First-principles data

Within r2SCAN, SbAlPAs in P-4m2 is found to have a volume of 26.2 Å³/atom.
Within rVV10, Sn2Zn2S2TeSe in Pm is found to have a calculated smallest direct gap of 0.758 eV.